First-principles data

r²SCAN+rVV10 gives Al2MgSiAs4 in #82 (temperature: 300) a c-axis lattice thermal conductivity at room temperature from the Boltzmann transport equation with r2SCAN of 30.85 W m-1 K-1. r2SCAN gives LaSiP3 in #33 (temperature: 300) a c-axis lattice thermal conductivity at room temperature from the Boltzmann transport equation with r2SCAN of 8.37 W m-1 K-1.